crystal	symmetry	case	method	result
AuAgP<sub>3</sub>	C2/m	(001) slab, top layer a half layer of Ag, then P	DFT-r2SCAN	out-of-plane displacement of outer silver atoms (positive away from the slab centre) -0.95 angstrom
Ta6SnSb	Pm-3	(211) surface, ending in 2 Ta over Ta2SnSb	DFT-r2SCAN	out-of-plane displacement of outer tantalum atoms (positive away from the slab centre) -0.28 angstrom
Cu3Au-type Ir<sub>3</sub>Sc	-	(111) slab, top layer Ir3Sc, then Ir3Sc	DFT-r2SCAN	out-of-plane displacement of outer scandium atoms (positive away from the slab centre) 0.06 angstrom; out-of-plane displacement of outer iridium atoms (positive away from the slab centre) -0.09 angstrom
In<sub>2</sub>MgSe<sub>2</sub>S<sub>2</sub>	R-3m	(0001) slab, top layer Se, then In	r2SCAN+rVV10	out-of-plane displacement of outer selenium atoms (positive away from the slab centre) 0.00 angstrom
Ni<sub>2</sub>MgLa<sub>2</sub>	P4/mbm	(201) slab, top layer Ni, then La	DFT-r2SCAN	out-of-plane displacement of outer nickel atoms (positive away from the slab centre) -0.39 angstrom
InHf<sub>6</sub>N	R-3	(11-20) slab, top layer Hf, then Hf and Hf	DFT-r2SCAN	out-of-plane displacement of outer hafnium atoms (positive away from the slab centre) -0.23 angstrom
B19 TiPd	Pmma	(100) surface, ending in TiPd over TiPd	DFT-r2SCAN	out-of-plane displacement of outer palladium atoms (positive away from the slab centre) 0.01 angstrom; out-of-plane displacement of outer titanium atoms (positive away from the slab centre) -0.13 angstrom
A15 SnMo<sub>3</sub>	Pm-3n	(111) slab, top layer a half layer of Sn, then 3 Mo	DFT-r2SCAN	out-of-plane displacement of outer tin atoms (positive away from the slab centre) 0.07 angstrom
CuHf<sub>2</sub>Ge<sub>4</sub>	Cmcm	(110) slab, top layer Hf, then Ge, Ge and Cu	DFT-r2SCAN	out-of-plane displacement of outer hafnium atoms (positive away from the slab centre) -0.33 angstrom
Bi<sub>2</sub>OSe<sub>2</sub>	P4/nmm	(102) slab, top layer Bi, then Bi and O	r2SCAN+rVV10	out-of-plane displacement of outer bismuth atoms (positive away from the slab centre) 0.25 angstrom
low-temperature Ru<sub>2</sub>Ge<sub>3</sub>	-	(010) slab, top layer Ru, then RuGe<sub>2</sub>	DFT-r2SCAN	out-of-plane displacement of outer ruthenium atoms (positive away from the slab centre) -0.15 angstrom
TeSe<sub>2</sub>	R-3m	(10-110) slab, top layer Se, then Te	r2SCAN+rVV10	out-of-plane displacement of outer selenium atoms (positive away from the slab centre) -0.05 angstrom